We ran HSE06+D3(BJ) on a two-dimensional (2D) nanosheet of OsOCl2 [Immm] (1 layer) and found that its density of states within about 0.2 eV of the Fermi level is 0.175 states/eV per atom.
When a ScAgSn(10-10) slab [P6_3mc] (3.9 Å film) is calculated with PBEsol, the density of states within about 0.2 eV of the Fermi level is 1.300 states/eV per atom.